First-principles data

When gaseous Pt(C2Me2)(CO)2 (name: (2-butyne)dicarbonylplatinum) is calculated with binary-encounter-Bethe (BEB) theory on Hartree-Fock orbitals with an ωB97M-V threshold (remark: not checked against measurements), the peak electron-impact total ionization cross section (TICS) is 20.2 Å² and the incident electron energy at maximum ionization cross section is 82 eV.
When gaseous GeMe(CF3) (name: methyl(trifluoromethyl)germanium) is calculated with binary-encounter-Bethe (BEB) theory on Hartree-Fock orbitals with an ωB97M-V threshold (remark: this method missed its lab check), the peak electron-impact total ionization cross section (TICS) is 10.1 Å².
When gaseous YH(OMe)2 (name: hydridodimethoxoyttrium) is calculated with binary-encounter-Bethe (BEB) theory on G0W0 levels//ωB97X-D3(BJ) (remark: not checked against measurements), the peak electron-impact total ionization cross section (TICS) is 15.3 Å² and the incident electron energy at maximum ionization cross section is 76 eV.
We ran binary-encounter-Bethe (BEB) theory on Hartree-Fock orbitals with an ωB97M-V threshold on gaseous CHFBrI (name: bromofluoroiodomethane) (remark: this method missed its lab check) and found that its peak electron-impact total ionization cross section (TICS) is 11.4 Å².
We ran binary-encounter-Bethe (BEB) theory on G0W0 levels//ωB97X-D3(BJ) on gaseous SiHF2 (name: difluorosilyl radical) (remark: this method missed its lab check) and found that its peak electron-impact total ionization cross section (TICS) is 5.34 Å².
We ran binary-encounter-Bethe (BEB) theory on Hartree-Fock orbitals with an ωB97M-V threshold on gaseous GaF3(C2H4) (name: (ethylene)trifluorogallium) (remark: this method missed its lab check) and found that its peak electron-impact total ionization cross section (TICS) is 9.56 Å².
When gaseous GeFI3 (name: fluorotriiodogermane) is calculated with binary-encounter-Bethe (BEB) theory on Hartree-Fock orbitals with an ωB97M-V threshold (remark: this method missed its lab check), the peak electron-impact total ionization cross section (TICS) is 17.9 Å².
We ran binary-encounter-Bethe (BEB) theory on G0W0 levels//ωB97X-D3(BJ) on gaseous InCl(NMe3) (name: chloro(trimethylamine)indium) (remark: this method missed its lab check) and found that its peak electron-impact total ionization cross section (TICS) is 19.9 Å².
We ran binary-encounter-Bethe (BEB) theory on Hartree-Fock orbitals with an ωB97M-V threshold on gaseous WHEt5 (name: pentaethylhydridotungsten) (remark: not checked against measurements) and found that its peak electron-impact total ionization cross section (TICS) is 33.9 Å² and its incident electron energy at maximum ionization cross section is 72 eV.
When gaseous Si(allyl)Me3 (name: (allyl)trimethylsilane) is calculated with binary-encounter-Bethe (BEB) theory on G0W0 levels//ωB97X-D3(BJ) (remark: this method missed its lab check), the peak electron-impact total ionization cross section (TICS) is 21.4 Å².
When gaseous TeCl3 (name: tellurium trichloride) is calculated with binary-encounter-Bethe (BEB) theory on Hartree-Fock orbitals with an ωB97M-V threshold (remark: this method missed its lab check), the peak electron-impact total ionization cross section (TICS) is 13.6 Å².
We ran binary-encounter-Bethe (BEB) theory on Hartree-Fock orbitals with an ωB97M-V threshold on gaseous ZnCl(NSi2H6) (name: chloro(disilylamido)zinc) (remark: this method missed its lab check) and found that its peak electron-impact total ionization cross section (TICS) is 15.1 Å².
When gaseous SnMe2 (name: dimethyltin) is calculated with binary-encounter-Bethe (BEB) theory on G0W0 levels//ωB97X-D3(BJ) (remark: this method missed its lab check), the peak electron-impact total ionization cross section (TICS) is 11.6 Å².
We ran binary-encounter-Bethe (BEB) theory on G0W0 levels//ωB97X-D3(BJ) on gaseous ReOCl (name: chlorooxorhenium) (remark: not checked against measurements) and found that its peak electron-impact total ionization cross section (TICS) is 10.5 Å² and its incident electron energy at maximum ionization cross section is 74 eV.
When gaseous AsH2(NiPr2) (name: (diisopropylamino)arsine) is calculated with binary-encounter-Bethe (BEB) theory on Hartree-Fock orbitals with an ωB97M-V threshold (remark: this method missed its lab check), the peak electron-impact total ionization cross section (TICS) is 22.6 Å².
We ran binary-encounter-Bethe (BEB) theory on Hartree-Fock orbitals with an ωB97M-V threshold on gaseous SbCl3(SMe2) (name: trichloro(dimethyl sulfide)antimony) (remark: this method missed its lab check) and found that its peak electron-impact total ionization cross section (TICS) is 22.5 Å².
We ran binary-encounter-Bethe (BEB) theory on Hartree-Fock orbitals with an ωB97M-V threshold on gaseous AsH2Br (name: bromoarsine) (remark: this method missed its lab check) and found that its peak electron-impact total ionization cross section (TICS) is 8.80 Å².
When gaseous SiMeCl2 (name: dichloro(methyl)silicon) is calculated with binary-encounter-Bethe (BEB) theory on Hartree-Fock orbitals with an ωB97M-V threshold (remark: this method missed its lab check), the peak electron-impact total ionization cross section (TICS) is 12.0 Å².
When gaseous Zn(NH2)2 (name: diamidozinc) is calculated with binary-encounter-Bethe (BEB) theory on G0W0 levels//ωB97X-D3(BJ) (remark: this method missed its lab check), the peak electron-impact total ionization cross section (TICS) is 8.55 Å².
When gaseous Mo(CO)4(OH2) (name: aquatetracarbonylmolybdenum) is calculated with binary-encounter-Bethe (BEB) theory on G0W0 levels//ωB97X-D3(BJ) (remark: not checked against measurements), the peak electron-impact total ionization cross section (TICS) is 21.8 Å² and the incident electron energy at maximum ionization cross section is 83 eV.
We ran binary-encounter-Bethe (BEB) theory on Hartree-Fock orbitals with an ωB97M-V threshold on gaseous BCl2(NSi2H6) (name: dichloro(disilylamino)borane) (remark: this method missed its lab check) and found that its peak electron-impact total ionization cross section (TICS) is 16.9 Å².